Computed values

When Li6SeBr2Cl2 (C2/m) is calculated with r2SCAN meta-GGA, the calculated energy band gap is 4.15 eV.
We ran r2SCAN meta-GGA on CaMgAgSn2 (I-4m2) and found that its intensity reflection coefficient at 450 nm is 43 %, its intensity reflection coefficient at 550 nm is 49 %, its intensity reflection coefficient at 633 nm is 46 % and its intensity reflection coefficient at 650 nm is 45 %.
We ran r2SCAN+U+rVV10 on manganese triiodide (MnI₃) (C2/m) and found that its site-projected magnetic moment of Mn is 4.38 Bohr magnetons.
When Mg4IrPdIn2 (P-6m2) is calculated with r2SCAN meta-GGA, the wavelength of the reflectance dip is 720 nm and the reflectivity at the dip is 56 %.
We ran r2SCAN meta-GGA on intermetallic Ru₂Al₃ (I4/mmm) and found that its (ρλ)_max (worst transport axis) is 31.5 ×10⁻¹⁶ Ω m².
When C₁₈H₂₀N₂Se₂ (P1̄) is calculated with r2SCAN+rVV10, the electron effective mass is 2.70 mₑ.
We ran r2SCAN meta-GGA on the potassium cobalt osmium phosphide KCoOsP₂ (I4̄m2) and found that its plasma frequency is 2.78 eV, its vF,rms is 4.15 ×10⁵ m/s, its ρ0λ product is 27.7 ×10⁻¹⁶ Ω m², its minimum plasma frequency is 1.18 eV, its maximum plasma frequency is 3.30 eV and its resistivity scaling figure of merit ρλ for the best axis is 20.3 ×10⁻¹⁶ Ω m².
When MnCl2·4H2O (P21/c) is calculated with r2SCAN+U+rVV10, the hole effective mass along b is 45 mₑ.
We ran r2SCAN+rVV10 on C₂₂H₁₂S₂ (P2₁) and found that its ⟨q_Bader⟩(C) is -0.06 e, its ⟨q_Bader⟩(H) is 0.06 e and its ⟨q_Bader⟩(S) is 0.26 e.
We ran r2SCAN meta-GGA on Hf5NbRu4 (P4/mmm) and found that its volume-normalized absorption cross section of a small nanosphere in water (400–700 nm) is 13 μm²/μm³ and its volume-normalized absorption cross section of a small nanosphere in water (700–1350 nm) is 4.8 μm²/μm³.
When the barium lanthanum gold sulfide BaLaAuS₃ (Pnma) is calculated with r2SCAN+rVV10, the electron effective mass is 1.10 mₑ.
When potassium hexachloroniobate(V) (KNbCl₆) (C2/c) is calculated with r2SCAN+rVV10 shifted to the HSE06 gap, the refractive index at 589 nm normal to the ab plane is 2.17, the index of refraction for b-polarized light (589 nm) is 2.18 and the n (E ∥ a, λ = 589 nm) is 2.21.
We ran r2SCAN+rVV10 on InCmCl₆ (C2) and found that its Cm magnetic moment is 6.68 Bohr magnetons.
When the rubidium neptunium oxide Rb₂NpO₅ (P4/mmm) is calculated with HSE06 hybrid DFT, the calculated energy band gap is 0.00 eV.
We ran r2SCAN meta-GGA on intermetallic Y₁₁Rh₄Ga₉ (Cmmm) and found that its ⟨q_Bader⟩(Y) is 1.52 e, its ⟨q_Bader⟩(Rh) is -1.63 e and its ⟨q_Bader⟩(Ga) is -1.13 e.
When the zirconium tungsten oxide ZrWO₄ (I4₁/amd) is calculated with r2SCAN+U, the depth of the other spin channel's band edge below the valence band maximum is 1.16 eV and the energy of the other spin channel's band edge above the conduction band minimum is 0.10 eV.